Relaxed structures from a DFT study of W on B's site in Al7BN8 (Cm)

They can include metastable forms and reference structures, such as a clean host or a free molecule. Learned potentials proposed many of the starting structures, and made any amorphous part.

A periodic cell (Al42B5N48W, charge -5, atomic moments summing to 3.1 μB), relaxed in r2SCAN with forces of up to 0.14 eV/Å left:
96
Lattice="9.7657 0 0.0055 4.8829 -9.1373 0.0027 -0.0177 0 -10.5579" pbc="T T T"
N 8.034 -9.127 -10.55
Al 14.578 -9.13 -10.501
Al 5.014 -6.084 -10.546
N 7.995 -3.017 -10.492
Al 9.863 -3.04 -10.519
Al 7.392 -7.605 -9.686
N 10.46 -7.609 -9.711
Al 2.504 -4.632 -9.682
N 5.543 -1.552 -9.673
Al 12.35 -7.745 -9.641
N 5.512 -7.602 -9.636
N 10.374 -4.598 -9.633
N 5.492 -4.543 -9.611
Al 7.382 -4.525 -9.608
Al 2.5 -1.492 -9.628
N 10.384 -1.518 -9.631
Al 7.443 -1.406 -9.57
N 8.145 -7.239 -8.056
N 3.219 -1.824 -7.955
Al 4.814 -7.633 -7.883
Al 9.983 -7.498 -7.935
Al 5.059 -1.622 -7.895
Al 9.687 -1.49 -7.885
N 12.687 -7.305 -7.755
N 3.019 -4.713 -7.831
Al 4.919 -4.615 -7.834
Al 9.802 -4.53 -7.85
N 7.898 -4.422 -7.751
N 7.804 -1.835 -7.675
Al 12.304 -9.122 -7.173
W 7.582 -9.036 -7.117
N 10.273 -9.121 -7.024
N 5.506 -6.125 -6.967
N 10.58 -6.003 -6.997
B 12.229 -6.022 -7.017
Al 2.486 -3.143 -6.963
N 5.703 -3.122 -6.963
B 7.338 -3.118 -6.957
N 10.405 -3.01 -6.999
N 0.58 -0.004 -6.994
Al 7.354 -6.045 -6.944
N 12.726 -6.042 -5.514
N 12.824 -9.118 -5.307
Al 9.908 -6.067 -5.251
N 7.895 -3.088 -5.35
Al 9.784 -3.044 -5.263
Al 4.939 -9.135 -5.239
Al 9.84 -9.134 -5.188
Al 4.831 -6.098 -5.2
N 8.026 -6.08 -5.211
N 3.116 -3.08 -5.209
Al 4.993 -3.069 -5.239
N 3.135 -0.039 -4.925
N 5.511 -7.622 -4.352
N 10.43 -7.592 -4.363
Al 12.32 -7.55 -4.354
N 5.534 -4.581 -4.351
N 5.532 -1.544 -4.353
Al 7.394 -1.508 -4.401
Al 7.384 -7.578 -4.295
Al 2.566 -4.639 -4.258
Al 7.394 -4.593 -4.309
N 10.412 -4.533 -4.34
Al 2.485 -1.603 -4.257
N 10.363 -1.54 -4.329
Al 9.882 -7.605 -2.586
Al 4.841 -7.512 -2.599
Al 4.837 -4.689 -2.6
Al 9.897 -4.556 -2.559
Al 4.928 -1.588 -2.58
N 7.912 -1.493 -2.578
N 12.725 -7.961 -2.529
N 7.963 -7.428 -2.471
N 7.978 -4.683 -2.495
Al 9.81 -1.47 -2.544
N 2.96 -4.233 -2.406
N 3.014 -1.632 -2.441
Al 12.394 -6.118 -1.874
N 5.652 -0.057 -1.785
B 7.339 -0.082 -1.804
N 5.523 -9.073 -1.707
Al 7.371 -9.085 -1.705
N 5.805 -6.082 -1.691
B 7.405 -6.07 -1.685
N 10.497 -6.089 -1.74
N 5.528 -3.113 -1.73
Al 7.376 -3.07 -1.681
B 2.464 -2.982 -1.663
N 10.547 -2.994 -1.698
N 7.847 -0.068 -0.34
N 7.93 -6.047 -0.146
N 2.986 -3.032 -0.105
Al 9.835 -6.105 -0.024
N 12.932 -6.138 -0.027
Al 4.893 -3.048 -0.002
Al 5.051 -0.017 -0.008

A periodic cell (Al42B5N48W, charge -4, atomic moments summing to 0.7 μB), relaxed in r2SCAN with forces of up to 0.12 eV/Å left:
96
Lattice="9.7657 0 0.0055 4.8829 -9.1373 0.0027 -0.0177 0 -10.5579" pbc="T T T"
Al 4.996 -6.079 -10.554
Al 4.847 -3.044 -10.554
N 7.995 -3.065 -10.517
Al 9.867 -3.04 -10.527
Al 4.984 -0.012 -10.518
Al 7.363 -7.62 -9.678
N 10.428 -7.595 -9.698
Al 12.284 -7.591 -9.715
Al 2.486 -4.597 -9.701
N 5.535 -1.558 -9.668
N 5.476 -7.62 -9.648
Al 7.37 -4.557 -9.623
N 10.361 -4.594 -9.643
N 5.485 -4.543 -9.624
Al 7.387 -1.564 -9.622
Al 2.481 -1.475 -9.629
N 10.352 -1.497 -9.627
N 8.056 -7.173 -8.062
N 3.182 -1.927 -8.002
Al 4.934 -7.599 -7.852
Al 9.856 -7.575 -7.922
N 12.781 -7.516 -7.873
N 3.022 -4.788 -7.868
Al 9.814 -4.574 -7.862
Al 4.983 -1.564 -7.892
Al 4.922 -4.574 -7.849
N 7.91 -4.332 -7.775
N 7.898 -1.637 -7.773
Al 9.824 -1.526 -7.834
W 7.85 -9.111 -7.101
B 12.229 -6.115 -7.077
N 5.516 -9.131 -7.005
N 10.394 -9.135 -6.986
Al 12.258 -9.106 -6.956
N 5.517 -6.074 -6.964
N 10.595 -6.085 -7.041
Al 7.349 -5.942 -6.964
Al 2.486 -3.223 -6.962
N 5.732 -3.054 -6.992
N 10.415 -3.067 -6.986
B 7.347 -3.018 -6.994
N 12.727 -6.108 -5.6
N 7.891 -3.027 -5.377
Al 9.919 -6.111 -5.273
Al 9.785 -3.062 -5.258
Al 4.999 -3.036 -5.254
Al 4.997 -9.134 -5.245
Al 9.783 -9.126 -5.199
N 12.875 -9.094 -5.204
Al 4.816 -6.09 -5.218
N 8.018 -6.082 -5.243
N 3.119 -3.109 -5.219
N 3.065 -0.017 -4.913
N 5.524 -4.568 -4.364
N 10.404 -4.564 -4.357
N 5.504 -7.596 -4.35
N 10.431 -7.611 -4.334
Al 7.37 -7.548 -4.268
Al 12.336 -7.507 -4.272
Al 2.566 -4.703 -4.276
Al 7.39 -4.577 -4.349
Al 2.481 -1.625 -4.263
N 10.362 -1.562 -4.331
N 5.526 -1.523 -4.331
Al 7.391 -1.473 -4.341
Al 4.851 -7.55 -2.598
Al 9.882 -7.607 -2.566
Al 4.854 -4.627 -2.609
Al 9.881 -4.567 -2.577
Al 4.937 -1.566 -2.563
Al 9.814 -1.494 -2.555
N 7.951 -7.423 -2.469
N 7.954 -4.682 -2.526
N 3.026 -1.634 -2.455
N 7.913 -1.469 -2.495
N 12.747 -7.958 -2.402
N 2.975 -4.239 -2.421
Al 12.353 -6.091 -1.896
N 5.532 -9.094 -1.734
Al 7.377 -9.095 -1.736
N 5.746 -6.08 -1.72
B 7.376 -6.076 -1.704
N 10.47 -6.082 -1.726
N 5.526 -3.097 -1.717
Al 7.367 -3.09 -1.691
B 2.472 -2.989 -1.672
N 10.548 -3.007 -1.709
B 7.336 -0.073 -1.689
N 5.679 -0.049 -1.714
N 7.885 -6.059 -0.168
N 12.916 -6.082 -0.059
N 2.965 -3.015 -0.122
N 7.892 -0.054 -0.092
Al 4.897 -9.131 -0.003
N 8.017 -9.123 -0.02
Al 9.788 -6.1 -0.019

A periodic cell (Al42B5N48W, charge -4, atomic moments summing to 2.2 μB), relaxed in r2SCAN with forces of up to 0.17 eV/Å left:
96
Lattice="9.7657 0 0.0055 4.8829 -9.1373 0.0027 -0.0177 0 -10.5579" pbc="T T T"
Al 9.875 -9.124 -10.542
Al 4.988 -6.092 -10.528
N 12.878 -6.067 -10.511
N 10.414 -7.58 -9.671
Al 7.368 -4.542 -9.691
Al 2.481 -1.496 -9.674
N 5.559 -1.539 -9.724
Al 7.412 -1.544 -9.734
Al 7.363 -7.693 -9.585
N 5.46 -7.632 -9.625
Al 12.27 -7.57 -9.629
Al 2.49 -4.572 -9.621
N 10.369 -4.597 -9.619
N 5.474 -4.534 -9.642
N 10.351 -1.523 -9.647
N 3.243 -2.002 -8.092
Al 5.035 -1.612 -7.956
Al 9.89 -7.543 -7.899
N 8.085 -7.237 -7.939
Al 4.923 -4.573 -7.861
N 7.907 -4.352 -7.858
N 7.871 -1.619 -7.88
Al 9.796 -1.535 -7.855
Al 4.911 -7.606 -7.843
N 12.748 -7.499 -7.77
N 3.021 -4.801 -7.767
Al 9.81 -4.553 -7.845
W 2.861 -0.101 -7.172
B 7.352 -3.038 -7.075
N 5.46 -9.135 -7.014
N 5.532 -6.076 -6.991
N 10.615 -6.071 -6.982
B 12.226 -6.106 -6.985
N 5.725 -3.074 -7.038
N 10.407 -3.053 -6.971
N 5.429 -0.012 -7.006
Al 7.351 -0.034 -6.961
Al 7.375 -5.921 -6.943
Al 2.482 -3.158 -6.95
N 7.853 -3.024 -5.604
N 12.777 -6.11 -5.372
Al 4.904 -6.074 -5.26
Al 5.044 -3.039 -5.269
Al 4.985 -9.136 -5.246
Al 9.885 -6.085 -5.242
N 8.009 -6.011 -5.203
N 3.154 -3.074 -5.231
Al 9.708 -3.04 -5.221
Al 4.883 -0.012 -5.184
N 7.97 -0.039 -5.212
N 7.965 -9.084 -4.86
N 5.532 -4.579 -4.355
N 10.413 -4.558 -4.357
N 10.386 -1.532 -4.353
Al 12.273 -7.658 -4.336
N 5.475 -7.574 -4.333
N 10.411 -7.608 -4.338
Al 7.365 -7.496 -4.251
Al 2.514 -4.562 -4.343
Al 7.459 -4.426 -4.261
Al 2.496 -1.571 -4.315
Al 7.455 -1.633 -4.274
N 5.551 -1.529 -4.345
Al 4.937 -7.639 -2.555
Al 9.817 -7.567 -2.567
Al 5.002 -4.572 -2.577
Al 9.742 -4.511 -2.602
Al 9.749 -1.578 -2.596
Al 4.987 -1.532 -2.58
N 12.797 -7.668 -2.493
N 3.078 -4.46 -2.524
N 3.059 -1.719 -2.485
N 7.91 -7.486 -2.437
N 7.863 -4.893 -2.399
N 7.875 -1.181 -2.406
Al 7.471 -3.045 -1.896
N 10.567 -9.087 -1.731
B 12.227 -9.063 -1.698
B 7.361 -6.151 -1.654
N 5.669 -6.126 -1.705
N 10.412 -6.041 -1.713
Al 12.253 -6.046 -1.687
B 2.494 -3.054 -1.712
N 10.627 -3.055 -1.721
N 5.586 -3.05 -1.735
N 0.656 -0.036 -1.732
Al 2.502 -0.039 -1.749
N 2.997 -3.07 -0.172
N 12.778 -9.079 -0.094
N 7.845 -6.132 -0.092
N 8.036 -3.059 -0.059
Al 9.741 -6.09 0.003
Al 9.9 -3.062 0.003
Al 4.899 -3.037 -0.033
Al 0.019 -0.004 -0.003
N 3.151 -0.011 -0.035

A periodic cell (Al42B5N48W, charge -2, atomic moments summing to 2.3 μB), relaxed in r2SCAN with forces of up to 0.12 eV/Å left:
96
Lattice="9.7657 0 0.0055 4.8829 -9.1373 0.0027 -0.0177 0 -10.5579" pbc="T T T"
Al 5.013 -6.073 -10.525
Al 9.734 -6.105 -10.543
N 12.906 -6.074 -10.522
N 8.021 -3.063 -10.523
Al 9.894 -3.064 -10.52
Al 4.852 -3.034 -10.546
Al 0.017 -0.003 -10.549
Al 5.023 0 -10.543
N 10.455 -7.593 -9.692
Al 12.304 -7.588 -9.654
Al 7.415 -1.552 -9.655
N 5.563 -1.545 -9.689
Al 7.369 -7.678 -9.637
N 5.468 -7.622 -9.64
Al 2.489 -4.594 -9.617
N 10.365 -4.612 -9.61
N 5.485 -4.527 -9.615
Al 7.374 -4.549 -9.614
Al 2.491 -1.459 -9.634
N 10.357 -1.516 -9.634
N 8.142 -7.165 -8.047
N 3.238 -1.938 -8.02
Al 9.938 -7.52 -7.922
Al 5.04 -1.607 -7.919
Al 4.932 -7.614 -7.847
N 12.765 -7.501 -7.788
N 3.035 -4.8 -7.767
Al 4.937 -4.577 -7.838
Al 9.814 -4.563 -7.833
N 7.912 -4.334 -7.761
N 7.88 -1.635 -7.791
Al 9.811 -1.528 -7.844
W 7.756 -9.107 -7.198
N 10.309 -9.133 -7.006
N 5.539 -6.087 -6.984
N 10.634 -6.062 -6.976
B 12.233 -6.1 -6.991
Al 7.378 -5.968 -6.956
Al 2.494 -3.174 -6.96
N 5.742 -3.069 -6.981
N 10.42 -3.052 -6.98
B 7.346 -3.036 -6.995
N 0.603 -0.003 -7.005
Al 7.346 0 -6.967
N 12.77 -6.104 -5.367
N 7.884 -3.034 -5.371
Al 4.888 -6.093 -5.265
Al 9.77 -3.046 -5.261
N 8.016 -6.064 -5.223
Al 9.895 -6.096 -5.245
N 3.13 -3.072 -5.227
Al 5.01 -3.041 -5.248
Al 0.118 0 -5.244
Al 4.847 0.001 -5.195
N 7.98 -0.001 -5.229
N 3.055 -0.01 -4.833
N 5.476 -7.578 -4.33
N 10.411 -7.615 -4.336
Al 12.273 -7.642 -4.34
Al 7.361 -7.54 -4.281
Al 2.507 -4.566 -4.343
N 5.509 -4.59 -4.347
Al 7.388 -4.573 -4.342
N 10.394 -4.547 -4.343
Al 2.474 -1.608 -4.27
N 10.356 -1.56 -4.325
N 5.527 -1.522 -4.339
Al 7.388 -1.497 -4.343
Al 4.961 -7.619 -2.556
Al 9.835 -7.592 -2.57
Al 4.963 -4.562 -2.571
Al 9.845 -4.576 -2.568
Al 4.952 -1.545 -2.572
Al 9.843 -1.519 -2.551
N 12.816 -7.745 -2.493
N 7.921 -7.411 -2.461
N 7.936 -4.657 -2.518
N 3.055 -4.48 -2.517
N 3.038 -1.73 -2.458
N 7.933 -1.396 -2.496
Al 2.528 0 -1.752
N 5.705 -6.08 -1.723
B 7.362 -6.089 -1.681
N 10.434 -6.084 -1.7
Al 12.274 -6.096 -1.681
B 2.478 -3.05 -1.678
N 5.551 -3.053 -1.703
N 10.588 -3.057 -1.716
Al 7.391 -3.044 -1.683
N 0.683 0 -1.717
N 5.721 0 -1.749
B 7.357 -0.002 -1.718
N 7.854 -6.074 -0.148
N 2.971 -3.066 -0.142
N 3.184 -0.001 -0.052
N 7.91 -0.003 -0.129

A periodic cell (Al105B14N120W, charge +3), relaxed in r2SCAN with forces of up to 0.12 eV/Å left:
240
Lattice="9.7746 -9.1373 5.2844 -9.7746 -9.1373 -5.2844 4.8652 -9.1373 -10.5552" pbc="T T T"
N -1.779 -19.859 -13.182
N -1.779 -16.689 -13.182
Al -4.916 -16.645 -13.191
Al 0.062 -22.894 -13.137
Al 0.062 -13.656 -13.137
N 0.814 -21.366 -12.268
W -2.282 -18.274 -12.282
N 0.531 -18.275 -12.263
N -4.233 -15.228 -12.273
N 0.814 -15.183 -12.268
Al -2.41 -15.069 -12.232
N 2.966 -21.335 -10.67
N 2.966 -15.214 -10.67
N -1.919 -12.178 -10.678
Al -0.022 -12.171 -10.55
N 3.12 -24.375 -10.526
Al 0.129 -21.342 -10.514
Al 4.867 -21.323 -10.549
N -1.837 -18.275 -10.453
Al 0.135 -18.275 -10.451
N 3.08 -18.275 -10.528
Al -4.916 -15.22 -10.548
N -1.76 -15.233 -10.529
Al 0.129 -15.207 -10.514
Al 4.867 -15.227 -10.549
N 3.12 -12.174 -10.525
Al 2.453 -10.686 -9.656
N 5.5 -25.912 -9.629
Al 2.478 -22.889 -9.632
N 5.486 -22.822 -9.626
N 0.62 -19.804 -9.605
Al 2.512 -19.789 -9.618
N 5.465 -19.822 -9.627
Al 2.512 -16.761 -9.618
N -4.273 -16.729 -9.629
N 0.62 -16.746 -9.605
N 5.466 -16.728 -9.627
N -4.275 -13.738 -9.639
Al -2.397 -13.71 -9.627
N 0.597 -13.667 -9.624
Al 2.479 -13.66 -9.632
N 5.485 -13.727 -9.626
N 0.589 -10.68 -9.63
N 5.5 -10.637 -9.629
Al -2.415 -16.62 -9.509
Al 4.938 -22.829 -7.853
Al -4.823 -13.697 -7.86
Al 4.938 -13.72 -7.853
Al 4.859 -10.767 -7.906
Al -4.817 -10.674 -7.866
Al 0.054 -10.648 -7.854
N 3.029 -22.975 -7.789
N 7.922 -22.666 -7.805
N 7.905 -19.915 -7.79
Al 0.082 -19.817 -7.817
Al 4.946 -19.781 -7.842
Al 9.827 -19.799 -7.847
N 3.031 -19.676 -7.784
N 3.031 -16.874 -7.784
Al 4.946 -16.769 -7.842
Al 9.827 -16.751 -7.847
Al 0.082 -16.732 -7.817
N 7.905 -16.635 -7.79
N 7.921 -13.883 -7.805
N -1.851 -13.833 -7.792
Al 0.065 -13.714 -7.844
N 3.029 -13.574 -7.788
N -6.735 -10.792 -7.804
N 3.003 -10.783 -7.803
N -1.858 -10.533 -7.798
N 3.003 -7.491 -7.804
N -1.839 -16.615 -7.742
N 0.657 -21.332 -6.977
Al 2.495 -21.324 -6.966
N 5.698 -21.316 -7.005
B 7.328 -21.28 -6.994
N 10.421 -21.303 -6.976
N 0.817 -18.275 -7.003
B 2.449 -18.275 -6.979
N 5.532 -18.275 -6.982
Al 7.368 -18.275 -6.969
N 10.583 -18.275 -7.002
B 7.328 -15.27 -6.994
N -4.069 -15.228 -7.01
B -2.436 -15.215 -6.96
N 0.657 -15.217 -6.977
Al 2.495 -15.226 -6.966
N 5.698 -15.234 -7.005
N 10.421 -15.246 -6.977
B -7.318 -12.204 -7.03
N -4.229 -12.187 -7.006
Al -2.391 -12.182 -6.986
N 0.812 -12.18 -7.007
B 2.425 -12.194 -6.984
N 5.542 -12.184 -6.988
N -4.071 -9.137 -7.026
B -2.439 -9.137 -7.013
N 0.643 -9.137 -6.992
Al 2.469 -9.137 -6.982
N 5.616 -9.137 -7.007
Al 7.364 -12.343 -6.948
N 2.974 -18.274 -5.395
N 12.74 -18.275 -5.384
N -1.913 -15.222 -5.385
N 7.855 -15.234 -5.393
N -6.778 -12.22 -5.435
N 2.968 -12.176 -5.395
N -1.911 -9.137 -5.409
N 2.968 -6.098 -5.395
Al 4.873 -18.274 -5.268
Al 9.878 -18.275 -5.251
Al -0.011 -15.227 -5.264
Al 9.752 -15.241 -5.266
Al -4.877 -12.205 -5.298
N -1.756 -12.191 -5.26
Al 0.116 -12.189 -5.255
Al 4.858 -12.192 -5.264
N -6.627 -9.137 -5.257
Al -4.735 -9.138 -5.278
Al -0.017 -9.137 -5.28
Al 0.116 -6.085 -5.255
N 3.134 -21.326 -5.247
Al 5.007 -21.317 -5.246
Al 0.126 -18.275 -5.24
N 8.009 -18.274 -5.248
N 3.134 -15.223 -5.247
Al 5.007 -15.232 -5.246
N 8.014 -12.178 -5.245
N 3.092 -9.137 -5.246
Al 4.918 -9.137 -5.144
Al -7.283 -10.686 -4.517
Al -7.283 -7.588 -4.517
N 0.613 -19.825 -4.353
Al 2.493 -19.832 -4.367
N 5.493 -19.772 -4.353
Al 7.37 -19.759 -4.358
Al -2.395 -16.784 -4.355
N 5.493 -16.777 -4.353
Al 7.37 -16.79 -4.357
N 0.613 -16.724 -4.353
Al 2.493 -16.717 -4.366
Al 12.228 -16.726 -4.372
N -4.275 -13.683 -4.353
Al -2.392 -13.674 -4.359
N 0.605 -13.728 -4.352
Al 2.482 -13.739 -4.363
N 5.499 -13.673 -4.355
N -4.255 -10.692 -4.389
Al -2.365 -10.692 -4.396
N 0.58 -10.636 -4.351
Al 2.452 -10.637 -4.353
N -4.256 -7.583 -4.388
Al -2.366 -7.582 -4.396
N 0.58 -7.639 -4.352
Al 2.452 -7.636 -4.353
N 0.604 -4.546 -4.352
Al 2.481 -4.535 -4.363
N 10.364 -16.732 -4.346
Al 7.378 -13.701 -4.343
N 10.371 -13.745 -4.34
N 5.501 -10.683 -4.345
Al 7.36 -10.792 -4.225
Al 0.075 -16.764 -2.579
Al 9.829 -16.764 -2.57
Al 4.958 -16.737 -2.581
Al 0.072 -13.693 -2.578
Al 4.952 -13.714 -2.576
Al 9.839 -13.699 -2.56
Al -4.632 -10.732 -2.614
Al 0.051 -10.669 -2.571
Al 0.05 -7.605 -2.571
Al -4.633 -7.543 -2.613
Al 0.071 -4.582 -2.577
N -1.84 -16.881 -2.515
N 7.917 -16.879 -2.514
N 3.04 -16.62 -2.519
N 3.033 -13.824 -2.526
N -1.847 -13.581 -2.509
N 7.923 -13.579 -2.508
N -1.894 -10.779 -2.518
N 7.936 -10.797 -2.458
Al 4.935 -10.652 -2.546
N 3.025 -10.533 -2.523
N 3.025 -7.741 -2.522
Al 4.935 -7.621 -2.546
N -1.894 -7.495 -2.518
N -1.847 -4.693 -2.508
N 3.033 -4.45 -2.526
N 0.669 -18.275 -1.706
Al 2.508 -18.275 -1.731
Al -2.38 -15.241 -1.7
N 0.825 -15.226 -1.736
B 2.457 -15.208 -1.745
N 5.546 -15.224 -1.722
Al 7.383 -15.229 -1.701
N 10.587 -15.232 -1.723
B 12.2 -15.217 -1.7
B -2.416 -12.227 -1.699
N 0.647 -12.178 -1.713
Al 2.489 -12.18 -1.702
N 5.705 -12.184 -1.726
B 7.338 -12.196 -1.675
Al -2.393 -9.137 -1.697
N 0.801 -9.137 -1.731
B 2.442 -9.137 -1.71
N 5.54 -9.137 -1.708
Al 7.381 -9.137 -1.663
N 0.647 -6.096 -1.713
Al 2.489 -6.095 -1.702
B -2.416 -6.048 -1.699
Al -2.38 -3.033 -1.7
N 0.825 -3.048 -1.736
N 2.997 -15.192 -0.15
N 7.861 -12.189 -0.1
N 2.971 -9.137 -0.122
Al 0.122 -15.213 0.009
Al 4.898 -15.207 -0.013
N 8.019 -15.22 0.024
N 3.135 -12.17 0.021
Al 5.012 -12.176 0.032
Al 9.763 -12.185 0.02
Al 0.118 -9.137 0.027
Al 4.875 -9.137 0.015
N 8.025 -9.137 0.047
N 3.134 -6.105 0.021
Al 5.012 -6.099 0.032
Al 0.122 -3.061 0.009
Al 2.5 -13.651 0.905
N 5.499 -13.729 0.931
Al 7.382 -13.738 0.926
Al 2.488 -10.685 0.917
N 5.498 -10.633 0.932
Al 7.38 -10.627 0.929
Al 2.488 -7.589 0.917
N 5.498 -7.642 0.931
Al 2.499 -4.624 0.904
Al 9.849 -10.648 2.705
N 7.935 -10.531 2.769
B 7.345 -9.137 3.559
Al 9.761 -9.137 5.278
